DFT results

Task: estimate the LDA result for BaSe2O6 [R3].
Answer: mean electron effective mass 1.42 electron masses

Q: What does PBEsol give for Li2AgBiI6 [R3]?
A: The mean electron effective mass is 0.58 electron masses.

Q: What does r2SCAN give for K4Na3LiS2Se2 [Fmm2]?
A: The mean electron effective mass is 0.30 electron masses.

Q: What does r2SCAN give for monoclinic La4C4SO3 [Cm, no. 8] (remark: doubtful)?
A: The mean electron effective mass is 1.88 electron masses.

Q: What does HSE06 give for trigonal BaSbAsO6 [P312, no. 149]?
A: The mean electron effective mass is 0.43 electron masses.

Task: estimate the r2SCAN result for rhombohedral CdMg3TeS3 [R3m, no. 160].
Answer: mean electron effective mass 0.27 electron masses

Q: What does r2SCAN+D3(BJ)-ATM give for orthorhombic GaLaOTe2 [Pca21, no. 29]?
A: The mean electron effective mass is 0.65 electron masses.

Q: What does MGGAC give for orthorhombic Cs5ClI4 [Immm, no. 71]?
A: The mean electron effective mass is 0.43 electron masses.